First-principles data

tetragonal moly disilicide (I4/mmm, #139), unsupported nanowire of diameter 0.58 nm with its axis along [110], made, 9-atom Mo₃Si₆ repeat unit
functional: r2SCAN
remark: partly reconstructed from the ideal cut
average bond length change upon relaxation from the ideal cut: -0.1 %
maximum internuclear distance across the wire: 5.1 Å

Mo_Se in free-standing monolayer 2H-WSe₂
functional: dielectric-dependent range-separated hybrid r2SCAN
stable charge state at midgap Fermi level: 0.00 e
highest thermodynamically stable charge state: 1 e
smallest stable q (signed): -1 e

cubic gold dialuminide (Fm3̄m, #225), Nᵢ, other low-energy N position, 3 Al + 1 Au coordination, distance to nearest ideal Al site 1.51 Å
functional: r2SCAN+rVV10 on rescaled r2SCAN geometries
remark: not checked against measurements
ZPE-uncorrected site energy measured from the r2SCAN-preferred nitrogen site (coordination of 4 Al and 1 Au): 0.09 eV

rhombohedral IGZO (R3m, #160), Fe_Zn, ordered host, defect charge +1, spin moment 5 μ_B per defect, carrier scattering of phonons omitted, direction-averaged
functional: PBEsol (partly with r2SCAN force constants) + T-matrix and Boltzmann transport
remark: the same calculation in r2SCAN missed its lab check on dopants that give free carriers; the defect's scattering is probably a little low; leaves out scattering by the defect's spin or reorientation; the real, disordered material conducts heat much less well
defect concentration giving Δκ_L/κ_L,0 = −10% at room temperature: 3e+20 per cm³

nitrogen substituting for oxygen in amorphous indium gallium zinc oxide (In:Ga:Zn = 1:1:2), charge -1, as a nitride ion, with N bonded to Zn at 1.88 Å, Zn at 1.92 Å, Zn at 2.02 Å, In at 2.14 Å
functional: r2SCAN
remark: a learned potential made the glass
highest harmonic wavenumber of the defect with the host atoms frozen: 635 cm-1
net charge on that N (Bader partitioning): -1.51 e

amorphous indium-gallium oxide (1:1 In:Ga), Ga atom (neighbours O at 1.82, 1.89 and 1.93 Å; H at 1.56 Å; nearest metal Ga at 2.88 Å; 1.56 Å from the defect) at an O vacancy holding one H (charge +1; as H on metal; the missing O was bonded to 2 In and 2 Ga; nearest metals In at 2.2 Å, Ga at 2.4 Å, Ga at 2.4 Å, In at 2.8 Å and Ga at 3.4 Å)
functional: r2SCAN
remark: not checked against measurements; a learned potential made the glass; without the cell's charged background, about 0.2 eV higher per unit of positive charge; with the core hole its sign may differ
initial-state Ga 1s core-level shift (CLS) from the mean Ga binding energy in the defect-free film: -0.02 eV
initial-state chemical shift of the Ga 1s XPS binding energy from the same atom's defect-free value: -0.05 eV

monoclinic (P21/c) HfO2 with Ti on 12.5% of the cation sites, clamped to the polar phase's (001) plane at +2% biaxial strain, in its own lowest orientation, one quasi-random Hf28Ti4O64 cell
functional: r2SCAN+rVV10
remark: not checked against measurements
min(a_pc, b_pc, c_pc): 5.077 Å
median of the three pseudocubic lattice parameters: 5.077 Å
pseudocubic long-axis length: 5.316 Å

adsorbed Al cluster of size n = 3 on Si(111) whose top Si atoms each carry one H, unreacted on the surface
functional: r2SCAN+rVV10
remark: this method missed its lab check; rests on an intact structure that is metastable against reacting with the surface; the flat form may be barely stable, or a saddle; the flat form isn't level
energy of the heaped or upright form less the flat-lying form: -0.13 eV

beta-trisilicon tetranitride (P6₃/m, #176), nearest-neighbor C_Si–C_N pair, charge 0, spin 1/2, on the N site with 3 Si at a mean 1.73 Å, about Cs symmetry, nucleus: N with 1 C at 1.53 Å and 2 Si at 1.77 Å, 2.51 Å from the atom with the most spin, mean of 2 alike
functional: r2SCAN on HSE06 geometries
remark: in a test radical the isotropic part was over 25% off the all-electron value
¹⁴N isotropic hyperfine coupling constant: 10.9 MHz
nitrogen-14 anisotropic hyperfine parameter (A∥ − a)/2: 1.74 MHz

trifluoroacetylacetone (enol) adsorbed on fluorinated monoclinic HfO2(-111), with 18.3 F per nm², coverage 0.76 per nm², intact
functional: r2SCAN+rVV10
remark: the surface is metastable, as it has a lower form; a bond of the surface opens
min. d(O–Hf), adsorbate O to surface Hf: 2.08 Å
length of the shortest O-H···F H-bond, measured from the adsorbate H atom to the acceptor: 1.73 Å
largest change in O-H bond length on adsorption: -0.043 Å
largest C-C bond length change upon adsorption: -0.014 Å
largest change in C-O bond length on adsorption: 0.011 Å

bare RuAl(110), C atom (in C10H8Co; bonded to 2 C and Co, and to 2 Ru of the surface; one of 2 alike) of reacted CoCp2 (split into C10H8Co (on Ru) and 2 × H (on Ru)), coverage 1.00 per nm²
functional: RPBE ΔSCF on r2SCAN+rVV10 geometries
remark: its lab check passed, but had no case like this; other products may be lower
binding energy E_b of the carbon 1s level with respect to the Fermi energy after calibration to one experimental line: 284.45 eV

the reaction CH3CH2CH* → CH3CH2C* + H* on Si-terminated PtSi(011) (axes b < a < c)
functional: RPBE//rev-vdW-DF2
barrier height from the adsorbed reactant to the transition state: 1.59 eV